Simulation summary

ferroelectric orthorhombic HfO2, zirconium–oxygen complex (Zr_{Hf}–O_{i}), charge -1, spin 1/2, about C1 symmetry, nucleus: O with 1 O at 2.00 Å, 2 Hf at 2.06 to 2.07 Å and 1 Zr at 2.32 Å, part of the defect, 2.0 Å from the atom with the most spin by r2SCAN on HSE06 geometries (remark: this charge is never the stable one; the electron may be partly the host's own) => ¹⁷O quadrupole coupling constant -6.15 MHz, local spin population from Voronoi analysis 0.365 electrons
hexagonal La2O3, yttrium–zirconium complex (Y_{La}–Zr_{La}), charge 0, spin 1/2, about Cs symmetry, nucleus: O with 1 Zr at 2.12 Å, 1 Y at 2.25 Å and 2 La at 2.43 Å, 2.12 Å from the atom with the most spin by r2SCAN on HSE06 geometries (remark: this charge is never the stable one) => ¹⁷O quadrupole coupling constant -0.47 MHz, local spin population from Voronoi analysis 0.061 electrons
bixbyite Y2O3, aluminum–aluminum complex (Al_{Y}–Al_{Y}), charge +1, spin 1/2, on the Y site with 6 O at a mean 2.28 Å and the Y site with 6 O at a mean 2.28 Å, about C1 symmetry, nucleus: O with 1 Al at 1.82 Å and 2 Y at 2.33 to 2.35 Å, 2.84 Å from the atom with the most spin by r2SCAN on HSE06 geometries (remark: a lower, rearranged state exists) => ¹⁷O quadrupole coupling constant -2.02 MHz, local spin population from Voronoi analysis 0.106 electrons
baddeleyite (ZrO2), gallium dopant on a zirconium site (Ga_{Zr}), charge 0, spin 1/2, about C1 symmetry, nucleus: O with 1 Ga at 2.16 Å and 2 Zr at 2.28 to 2.29 Å, with the most spin by r2SCAN on HSE06 geometries (remark: a lower, rearranged state exists) => ¹⁷O quadrupole coupling constant -13.0 MHz, local spin population from Voronoi analysis 0.808 electrons